Computed values

| formula | space group | case | method | electronic density of states near the Fermi level (within about 0.2 eV) [states/eV per atom] |
|---|---|---|---|---|
| Ni2Ag2Cu3Al3 | Cm | at 12 GPa | MS0 | 0.355 |
| ZnPbSi4N2 | #187 | on the lattice of ZnPbGe4N2 | r2SCAN+rVV10 | 0.283 |